Compound, Symmetry, Method, avg. Bader charge (Rb) [e], avg. Bader charge (Tl) [e], avg. Bader charge (U) [e], avg. Bader charge (Te) [e]
U2Tl3RbTe6, C2/m, r²SCAN+rVV10, 0.76, 0.48, 1.75, -0.95